Calculated properties

We ran optB88-vdW//r2SCAN+rVV10 on the reaction GaCl3 → GaCl2* + Cl* on amorphous Al2O3 film surface with an areal OH density of 7.2/nm² (supercell area of 1.11 nm²) (remark: r2SCAN+rVV10 missed its lab check on barriers; a higher saddle may lie on the way; includes a surface proton's move; one patch of a glass that a learned potential made; other bonds change too; the slab has a lower form) and found that its activation barrier from the adsorbed state is 0.39 eV.
When the gas-phase dissociative electron attachment e⁻ + TeOF → TeO⁻ + F is calculated with r2SCAN-D4//ωB97X-D3(BJ) (remark: not checked against measurements), the thermochemical reaction threshold ΔE(0 K) is 2.09 eV.
We ran r2SCAN with HSE06 band edges on the Be_Pb defect in orthorhombic lead zirconate (site 4g, CN = 4 (O), d_avg = 2.50 Å) (remark: a charge may not be stable; a lower state may be missing; a further charge may be stable) and found that its highest thermodynamically stable charge state is 0.00 e and its minimum stable charge state is -2 e.
We ran B2GP-PLYP-D3(BJ)//ωB97X-D3(BJ) on the gas-phase dissociative ionization e⁻ + HfCpCl → HfCl⁺ + Cp + 2 e⁻ (remark: not checked against measurements; a ground state's spin is unsure) and found that its thermochemical reaction threshold ΔE(0 K) is 11.73 eV.
We ran r2SCAN on HSE06 geometries on the W_In–V_Ga center in IGZO (InGaZnO4) (P2/m, monoclinic) (Ga and Zn ordered in rows, charge +2, spin 1, on the In site with 6 O at a mean 2.19 Å, about C1 symmetry, nucleus: Ga with 5 O at 1.86 to 2.17 Å, 4.01 Å from the atom with the most spin) (remark: the isotropic part lacks core polarization; in a test radical the isotropic part was over 25% off the all-electron value) and found that its isotropic hf interaction constant a of ⁶⁹Ga is -45.2 MHz and its anisotropic part (A∥ − a_iso)/2 of the ⁶⁹Ga hyperfine interaction is -0.55 MHz.
When F-for-O substitution in the TaN(001)/a-SiO2/TaN(001) stack (excess O: 4.0 nm⁻²) (mixed Si/Ta site (1 Si, 1 Ta), 2.5 Å from the electrode's outermost plane at interface 1, 8.0×10¹³ cm⁻²) is calculated with DFT (PBEsol) (remark: one site in one model; not checked against measurements), the defect formation energy at the electrode Fermi level, referenced to F2 and O2 molecules is 0.29 eV.
We ran transition-state theory on rev-vdW-DF2//r2SCAN+rVV10 (no better than guessing on published processes) on the initial uptake of HfCl4 after the inhibitor butanoic acid (100 Pa; a layer with a one-molecule gap in each cell wherever it stays) on bare W(110) surface versus an amorphous Si3N4 surface with 4.3 NH2 per nm² and 4.3 NH per nm² (10 Pa precursor partial pressure) (remark: this method missed its lab check on sticking probabilities; first steps on ideal surfaces, not a film's selectivity; one patch of a glass that a learned potential made; the limits are for a further step that takes 1 s or no time; the slab has a lower form; this approach missed its lab check on selectivity; uptake on W(110) is rough) and found that its lower bound on the orders of magnitude by which uptake is faster on W(110) than on Si3N4 at 150 °C is 0.0, its lower bound on the orders of magnitude by which uptake is faster on W(110) than on Si3N4 at 350 °C is 5.4, its upper limit of the common logarithm of the uptake rate on W(110) divided by that on Si3N4, 150 °C is 8.8 and its upper limit of the common logarithm of the uptake rate on W(110) divided by that on Si3N4, 350 °C is 7.5.
We ran transition-state theory on optB88-vdW//r2SCAN+rVV10 on the reaction Ru(tmm)(CO)3 → Ru(tmm)(CO)2* + CO (Ru(tmm)(CO)3 = tricarbonyl(trimethylenemethane)ruthenium) at a full inhibitor layer of benzotriazole (bound by benzotriazole + OH* → C6H4N3* + H2O; 2.1 per nm²), less one molecule per cell, on amorphous SiO2 film surface with an areal OH density of 4.1/nm² (1.45 nm² supercell, gas pressure 10 Pa) (remark: not checked against measurements; a lower path may exist; from a constrained structure, not a true saddle; one patch of a glass that a learned potential made; the reference layer relaxed to a lower form; the slab has a lower form; with estimated vibrations) and found that its log10(k/s⁻¹) from the adsorbed state at 250 °C is -8.2.